## B$_4$Ge (Cm)
PBE results
remark: doubtful: it includes the strain energy of another functional's geometry
energy of formation: 0.2 eV per atom

## CaPd2Si2 (I4/mmm), neutral Pd vacancy, 25-atom cell
PBEsol results
density of states within about 0.4 eV of the Fermi level: 0.512 states/eV per atom

## monoclinic CoGe
PBEsol results
volume: 13 Å³ per atom

## NaSb (P2$_1$/c), (001) facet, film thickness 11.0 Å
PBEsol results
ionization potential: 3.5 eV